1. hydroxylated m-HfO<sub>2</sub>(001) at a bridging OH coverage of 7.6 nm⁻², C atom (in C11H24N3Zr; bonded to 3 H, N and Zr) of reacted ZrCp(NMe2)3 (turned into C11H24N3Zr (with H from the slab, on Hf and O)), adsorbed at an areal density of 0.95/nm²: r²SCAN ΔSCF on r²SCAN+rVV10 geometries (remark: not checked against measurements; other products may be lower) C 1s binding energy shift with respect to C bound to 3 H and one N in gas-phase CpZr(NMe2)3 -0.61 eV, initial-state part of the C 1s shift (relative to C bonded to 3 H and N in gaseous ZrCp(NMe2)3) 0.76 eV, C 1s CLS, final-state part, vs. C bonded to 3 H and N in ZrCp(NMe2)3(g) -1.37 eV
2. Ru (P6<sub>3</sub>/mmc, no. 194), (0001) cleavage with Pd replacing Ru atoms at the fracture plane, Γ_Pd = 3.95 nm⁻² (1 per 4 primitive 2D cells), cell charge q = 0, cleaved between atomic planes spaced by 2.13 Å: PBEsol on rescaled r²SCAN geometries (remark: not checked against measurements) change in rigid work of separation per Pd atom relative to the pure crystal -0.94 eV, ideal cleavage strength (rigid separation, estimated at the opening where the r2SCAN stress peaks) 39.0 GPa, relative shift of the maximum traction from the pure-crystal value, estimated at the opening of maximum traction in r2SCAN -7.4 %
3. ZnCl<sub>2</sub> + Si<sub>2</sub>Cl<sub>6</sub> → Zn(SiCl<sub>3</sub>)Cl + SiCl<sub>4</sub> (silylation, gas phase): transition-state theory with Eckart tunneling on ωB97M-V//ωB97X-D3(BJ) (remark: not checked against measurements) base-10 logarithm of the limiting high-pressure rate constant k<sub>∞</sub> in cm³ molecule⁻¹ s⁻¹ at 100 °C -35.4, base-10 logarithm of the limiting high-pressure rate constant k<sub>∞</sub> in cm³ molecule⁻¹ s⁻¹ at 200 °C -30.9, base-10 logarithm of the limiting high-pressure rate constant k<sub>∞</sub> in cm³ molecule⁻¹ s⁻¹ at 300 °C -27.9, base-10 logarithm of the limiting high-pressure rate constant k<sub>∞</sub> in cm³ molecule⁻¹ s⁻¹ at 400 °C -25.8
4. wurtzite AlN (P6<sub>3</sub>mc, no. 186), defect pair of Al-site Be and a N-site vacancy (Be<sub>Al</sub>–V<sub>N</sub>), total magnetic moment 0 μB for q = 0 and 1 μB for q = -1: r2SCAN (remark: such values missed their lab check) emission linewidth at 0 K for hole capture by the -1 charge state 0.54 eV
5. antipolar orthorhombic (Pbca) HfO2 with In on 6.25% of the cation sites and compensating vacancies on 1.56% of the O sites, clamped to the polar phase's (001) plane at +2% biaxial strain, in its own lowest orientation, one quasi-random Hf30In2O63 cell: LDA (remark: not checked against measurements) pseudocubic lattice parameter, shortest axis 4.885 angstrom, intermediate axis length of the pseudocubic unit cell 5.087 angstrom, longest edge of the pseudocubic cell 5.287 angstrom
6. the reaction Si2Cl6* → SiCl2SiCl3* + Cl* on Si-terminated TaSi2(10-12) precovered with 2.6 N(CH3)2 per nm², 1.53 nm² cell: harmonic transition-state theory on r²SCAN+rVV10//rev-vdW-DF2 (remark: the same calculation in rev-vdW-DF2 missed its lab check on clean surfaces' barriers; may be too fast, as any rise to the separated fragments isn't counted) log10 of the forward rate coefficient in s⁻¹ at 200 °C -0.8, log10 of the forward rate coefficient in s⁻¹ at 300 °C 1.6, log10 of the forward rate coefficient in s⁻¹ at 400 °C 3.3, log10(s<sub>r</sub>) at 300 °C, with s<sub>r</sub> the reactive sticking coefficient without blocking by the layer -9.6
7. bare GaN(10-10), Cl atom (in Cl2HSi; bonded to Si, and to Ga of the surface) of reacted SiHCl3 (split into Cl2HSi (on Ga and N) and Cl (on Ga)), coverage 1.01 per nm²: HSE06 ΔSCF on r²SCAN+rVV10 geometries (remark: not checked against measurements; other products may be lower) Cl 2p3/2 XPS chemical shift referenced to the Cl atom bonded to Si in the free SiHCl<sub>3</sub> molecule -1.33 eV
8. GaSb (F-43m) with Y on 3.12% of the Ga sites (5.5×10²⁰ cm⁻³), periodic array of neutral dopants, at the undoped r2SCAN+rVV10 lattice, site symmetry 3m, no spin-orbit coupling: LAK on r²SCAN geometries (remark: not checked against measurements; another form is close in energy, and other methods may prefer it) free carriers per dopant in the host bands 0.00
9. gas-phase reaction Si(CH<sub>3</sub>)<sub>3</sub>(N(CH<sub>3</sub>)<sub>2</sub>) + HBr = SiBr(CH<sub>3</sub>)<sub>2</sub>(N(CH<sub>3</sub>)<sub>2</sub>) + CH<sub>4</sub>: transition-state theory with Eckart tunneling on PBE0-D3(BJ)//ωB97X-D3(BJ) (remark: the same calculation in ωB97M-V missed its lab check on rates) base-10 logarithm of the limiting high-pressure rate constant k<sub>∞</sub> in cm³ molecule⁻¹ s⁻¹ at 100 °C -28.0, base-10 logarithm of the limiting high-pressure rate constant k<sub>∞</sub> in cm³ molecule⁻¹ s⁻¹ at 200 °C -25.0, base-10 logarithm of the limiting high-pressure rate constant k<sub>∞</sub> in cm³ molecule⁻¹ s⁻¹ at 300 °C -23.1, base-10 logarithm of the limiting high-pressure rate constant k<sub>∞</sub> in cm³ molecule⁻¹ s⁻¹ at 400 °C -21.7
10. Ag at the Cu(111)/W(110) coincidence interface, 1.11 nm² of interface per solute atom, supercell with 10:8 surface cells, rotation angle 5.3°, in-plane strains in W of -0.3% and -2.3%: PBEsol (remark: the same calculation in r2SCAN missed its lab check; an idealized interface, with no sites tried inside the W; the conductor would break within itself first) Rice-Wang embrittlement energy per solute atom, signed negative for embrittlers and positive for cohesion enhancers, solute ending up on the Cu fracture surface -0.48 eV
11. Ag_4 on Mo(110)-(2×1)-O (0.5 ML, threefold hollow sites), lowest-energy structure found, unreacted with the surface: RPBE (remark: the same calculation in r2SCAN+rVV10 missed its lab check; a larger cell may hold a lower, longer shape; rests on an intact structure that is metastable against reacting with the surface) splitting energy into 2-atom + 2-atom adsorbed clusters -0.03 eV
12. elementary step NH<sub>3</sub>(ads) + Br(ads) → NH<sub>2</sub>(ads) + HBr(ads) on tetragonal MoSi<sub>2</sub>(110) (Mo/Si termination): RPBE//rev-vdW-DF2 (remark: not checked against measurements) ΔE of reaction with adsorbates at infinite separation 1.45 eV